## cobalt substituted on the Cu sublattice at the symmetric (112)[1-10] tilt grain boundary in θ-CuAl2, number of solute atoms per unit GB area = 1.21 nm⁻²
RPBE results
remark: not checked against measurements; may include another fault beside the boundary; a lower structure may exist
E_seg at the most stable site vs. the same site type in bulk CuAl2 (negative if bound): -0.50 eV